Computed values

| Compound | Symmetry | Case | Method | Remark | Surface energy γ [J/m²] |
|---|---|---|---|---|---|
| orthorhombic V<sub>7</sub>Ru<sub>5</sub>(0 1 0) surface | Cmmm | 6.3 Å slab | GGA-PBEsol | - | 2.78 |
| FeSi2 | P4/mmm | (001) surface, 10.2 Å film | HSE | doubtful: it includes the strain energy of another functional's geometry | 2.49 |
| TiNb2Si6 | C222 | (001) surface, 13.1 Å film | GGA-PBEsol | - | 2.48 |
| Zr2Cu | I4/mmm | (110) surface, 6.8 Å film | r²SCAN | - | 1.84 |
| tetragonal TaNb<sub>2</sub>Ge<sub>2</sub>(1 0 0) surface | P4/mbm | 10.2 Å slab | r²SCAN | - | 2.19 |
| tetragonal Co<sub>2</sub>NiCu<sub>2</sub>(1 1 0) surface | I4mm | 6.9 Å slab | HISS | doubtful: it includes the strain energy of another functional's geometry | 1.14 |
| trigonal BaLaPd<sub>2</sub>P<sub>2</sub>(11-20) surface | P-3m1 | 4.2 Å slab | GGA-PBEsol | - | 1.17 |
| tetragonal WCo<sub>2</sub>Pt(1 0 0) surface | I-4m2 | 5.5 Å slab | GGA-PBEsol | - | 3.32 |